First-principles data

At the r2SCAN level, the Sc-Mo-Rh compound ScMoRh6 (P4/mmm) shows a Re ε_r at 633 nm wavelength of -17 and an imaginary part of the dielectric function at 633 nm of 45.
At the r2SCAN level, the Ba-Ag-Au compound Ba2Ag2Au (C2/m) shows a Re ε_r at 633 nm wavelength of -5.9 and an imaginary part of the dielectric function at 633 nm of 11.
At the r2SCAN+rVV10 level, sodium copper antimonide (Na2CuSb2) (C2/m) shows a Re ε_r at 633 nm wavelength of 6.5 and an imaginary part of the dielectric function at 633 nm of 11.
At the r2SCAN level, the Ca-Pd compound Ca4Pd (I41/amd) shows a Re ε_r at 633 nm wavelength of -8.5 and an imaginary part of the dielectric function at 633 nm of 4.7.